Computed values

low-density amorphous structure of InGaZnO4 at 4.75 grams per cubic centimetre, Ga atom (bonded to 3 O; to 4 O without the defect; 2.47 Å from the defect) at an O vacancy (charge +2; the missing O was bonded to 1 Ga and 2 Zn; nearest metals Ga at 2.5 Å, Zn at 2.8 Å, Zn at 2.9 Å, In at 3.0 Å and Ga at 3.7 Å)
functional: HSE06 on r2SCAN geometries
remark: such values missed their lab check; a learned potential made the glass
⁷¹Ga QCC (C_Q): 59.5 MHz